Computed values

- EuAg$_5$ (P6/mmm), +1% biaxial strain in the (0001) plane, other dimensions held: DFT (PBE) average distance from each atom to its closest neighbor 2.940 Å, shortest Eu–neighbor distance in the first coordination shell 3.307 Å, largest Eu–ligand distance in the first coordination shell 3.703 Å
- Cu$_2$ZnHfSe$_4$ (I$\bar{4}$), +2% uniaxial strain along [001], other dimensions held: DFT (PBEsol) average distance from each atom to its closest neighbor 2.438 Å, shortest Se–neighbor distance in the first coordination shell 2.417 Å, largest Se–ligand distance in the first coordination shell 2.534 Å
- InNbC$_2$ (P6$_3$mc), +2.4% biaxial strain in the (11-20) plane, other dimensions held: DFT (PBEsol) average distance from each atom to its closest neighbor 2.072 Å, shortest C–neighbor distance in the first coordination shell 1.961 Å, largest C–ligand distance in the first coordination shell 2.403 Å
- CdZn$_2$O$_3$ (Cm), +2.25% shear strain between [100] and [010]: DFT (r2SCAN) average distance from each atom to its closest neighbor 2.005 Å, shortest Cd–neighbor distance in the first coordination shell 2.169 Å, largest Cd–ligand distance in the first coordination shell 2.208 Å
- Pb2TiTaO6 (P4/mmm), on the lattice of Ba2TiTaO6: DFT (PBEsol) average distance from each atom to its closest neighbor 2.158 Å, mean bond length between the Pb site and its 12 nearest neighbours 2.862 Å
- SbSc$_3$O$_6$ (R3), on the lattice of SbIn3O6: DFT (PBEsol) average distance from each atom to its closest neighbor 2.111 Å, mean bond length between the Sc site and its 6 nearest neighbours 2.175 Å
- Ba$_2$PbSnO$_6$ (Fm$\bar{3}$m), on the lattice of Ba2TiSnO6: DFT (PBE) average distance from each atom to its closest neighbor 2.200 Å, mean bond length between the Pb site and its 6 nearest neighbours 2.097 Å
- IrCo$_2$ (P3m1), -3% biaxial strain in the (0001) plane, other dimensions held: DFT (PBE) average distance from each atom to its closest neighbor 2.497 Å, shortest Co–neighbor distance in the first coordination shell 2.425 Å, largest Co–ligand distance in the first coordination shell 2.593 Å
- HfZrSn2Se8, sheet, +1.5% biaxial strain in its plane: DFT (PBEsol) average distance from each atom to its closest neighbor 2.689 Å, out-of-plane distance between the outermost atoms 3.146 Å, shortest Se–neighbor distance in the first coordination shell 2.669 Å, largest Se–ligand distance in the first coordination shell 2.794 Å
- VZr$_3$N$_4$ (Cmmm), on the lattice of HfZr3N4: DFT (PBE) average distance from each atom to its closest neighbor 2.279 Å, mean bond length between the V site and its 6 nearest neighbours 2.268 Å
- InAlPAs (Pmm2), +1.5% biaxial strain in the (001) plane, other dimensions held: DFT (PBEsol) average distance from each atom to its closest neighbor 2.477 Å, shortest As–neighbor distance in the first coordination shell 2.486 Å, largest As–ligand distance in the first coordination shell 2.624 Å
- Pt2AgZn (Pmmm), +2% biaxial strain in the (100) plane, other dimensions held: DFT (PBEsol) average distance from each atom to its closest neighbor 2.742 Å, shortest Pt–neighbor distance in the first coordination shell 2.716 Å, largest Pt–ligand distance in the first coordination shell 3.128 Å
- Sc$_2$Al (P6$_3$/mmc), on the lattice of Sc2In: DFT (PBE) average distance from each atom to its closest neighbor 2.993 Å, mean bond length between the Al site and its 11 nearest neighbours 3.175 Å
- CrCl$_3$, two-dimensional structure: DFT (r2SCAN) average distance from each atom to its closest neighbor 2.349 Å, out-of-plane distance between the outermost atoms 2.679 Å, lattice parameter a 5.983 Å, mean bond length between the Cr site and its 6 nearest neighbours 2.349 Å
- Y$_2$ScInN$_4$ (R$\bar{3}$m), +3% biaxial strain in the (10-10) plane, other dimensions held: DFT (PBE) average distance from each atom to its closest neighbor 2.385 Å, shortest N–neighbor distance in the first coordination shell 2.354 Å, largest N–ligand distance in the first coordination shell 2.477 Å
- beta-Mg3As2 (P-3m1), +2% biaxial strain in the (10-10) plane, other dimensions held: DFT (PBEsol) average distance from each atom to its closest neighbor 2.685 Å, shortest Mg–neighbor distance in the first coordination shell 2.629 Å, largest Mg–ligand distance in the first coordination shell 2.958 Å